Calculated properties

| Formula | System | Theory | Mean distance from O to 4 Ca neighbours (for the defect's O) [Å] |
|---|---|---|---|
| cubic CaF₂ | O dopant on a F site, defect charge -1, local symmetry Td | RPBE at r2SCAN's lattice | 2.210 |